First-principles data

Task: estimate the PBEsol result for Au3InSb [P2/m, no. 10].
Answer: average of the 11 shortest interatomic distances from the Sb site 3.115 Å